DFT results

At the LDA level, the (101) surface of YGeS (P4/nmm) (10.3 Å film) (remark: doubtful) shows an E_vac − E_F of 4.4 eV. At the HSE06 level, Sn substituting for Bi in CsLiTlBi (R3m) (1 in 8) shows a computed largest energy gap near the Fermi level of 0.512 eV and a computed energy gap between occupied and unoccupied states of 0.000 eV. According to LDA, a neutral titanium-on-manganese antisite defect in cubic TiMo₂Mn (F4̄3m, cubic) (supercell of 32 atoms) has an electronic density of states near the Fermi level (within about 0.4 eV) of 0.765 states/eV per atom. According to PBEsol, ZrMoWO8 (Cm) has a Voigt–Reuss–Hill shear modulus of 20.33 GPa, a modulus of elasticity (Hill average) of 46.10 GPa, a Γ-point frequency of the computational cell's topmost phonon branch of 1008 cm^-1, a median optical excitation energy of 6.348 eV, a ν_VRH of 0.134 and a polycrystalline longitudinal elastic wave velocity v_l of 3.259 km/s. At the HSE06 level, Y4CTe2 (C2/m) (remark: doubtful: it includes the strain energy of another functional's geometry) shows an E_form of -1.1 eV/atom. At the PBEsol level, tetragonal BaSr₂Zn (P4mm, tetragonal) shows a single-crystal elastic constant C33 of 26.45 GPa, a single-crystal elastic constant C44 of 12.11 GPa, a ν_VRH of 0.220, a polycrystalline longitudinal elastic wave velocity v_l of 2.884 km/s, a polycrystalline transverse sound velocity of 1.728 km/s and a θ_D^el of 164.7 K. According to PBEsol, a selenium-for-sulfur substitution (site 1 of 3) in hexagonal La₃CrAlS₇ (P6₃, hexagonal) (1/14 substitution) has a computed largest energy gap near the Fermi level of 0.242 eV. At the LDA level, a zirconium-for-zinc substitution in ZnO (1/18 substitution) shows a computed largest energy gap near the Fermi level of 1.115 eV and a computed energy gap between occupied and unoccupied states of 0.000 eV. In experiments on undoped ZnO (P63mc), the band gap is 3.35 eV (300 K). At the r²SCAN level, the (11-20) surface of CoPt2Ni2 (R3m) (5.3 Å film) shows a surface energy γ of 2.1 J/m2. At the PBEsol level, trigonal MgPbSnSe₃ (P3m1, trigonal) shows an E_form of -0.7 eV/atom. At the rVV10 level, a sheet of monoclinic ordered WS₁.₄Se₀.₆ (Cm, monoclinic) (1-layer-thick film) (remark: doubtful) shows an E_vac − E_VBM of 5.5 eV. At the r²SCAN level, La2Se3 (R-3c) shows an E_form of -2.3 eV/atom. Measurements on La2Se3 (cubic, I-43d) find a formation enthalpy of -1.934 eV/atom (298 K).